DFT results

According to WC, 4H-ZnS (initial space group P63mc, form 2) (remark: doubtful: it includes the strain energy of another functional's geometry) has a total energy with respect to the P63mc structure (form 1) of 0.12 meV per atom. According to PET-MAD-S 1.6 (machine-learned potential), 3C-SiC (F-43m) has a total energy with respect to the P63mc structure (form 1) of -4.05 meV per atom.